{"compound": "Pt2IrW3", "space_group": "P4/mmm", "method": "r2SCAN", "crystal density [g/cm^3]": 20.70, "average nearest-neighbor distance ⟨dNN⟩ [angstrom]": 2.734, "lattice parameter along the a axis [angstrom]": 2.734, "lattice constant c [angstrom]": 12.17, "mean bond length between the W site and its 12 nearest neighbours [angstrom]": 2.780}
{"compound": "VZrHf2N2", "space_group": "Pm", "method": "r2SCAN", "crystal density [g/cm^3]": 10.23, "average nearest-neighbor distance ⟨dNN⟩ [angstrom]": 2.135, "lattice parameter along the a axis [angstrom]": 5.117, "unit cell dimension b [angstrom]": 3.151, "lattice constant c [angstrom]": 5.322, "lattice parameter β (conventional cell) [deg]": 94.25}
{"compound": "Al3Ga2Ti", "space_group": "P-4m2", "method": "r2SCAN", "crystal density [g/cm^3]": 4.471, "average nearest-neighbor distance ⟨dNN⟩ [angstrom]": 2.598, "lattice parameter along the a axis [angstrom]": 3.922, "lattice constant c [angstrom]": 6.477, "mean bond length between the Ti site and its 12 nearest neighbours [angstrom]": 2.779}
{"compound": "LiInCu4", "space_group": "F-43m", "method": "r2SCAN", "crystal density [g/cm^3]": 7.510, "average nearest-neighbor distance ⟨dNN⟩ [angstrom]": 2.586, "lattice parameter along the a axis [angstrom]": 6.928, "mean bond length between the In site and its 16 nearest neighbours [angstrom]": 2.905}